{"formula": "Ba₂MnSi₂O₇Cl", "sg": "P4bm", "xc": "DFT (r2SCAN)", "bulk modulus [GPa]": 100, "shear modulus [GPa]": 56, "Young modulus [GPa]": 142}